- ZrO2 in P42/nmc, no. 137: PBEsol0 computed largest energy gap near the Fermi level 6.419 eV, computed energy separation between the highest filled and lowest empty states 6.419 eV [measured: band gap = 5.8 eV (tetragonal)]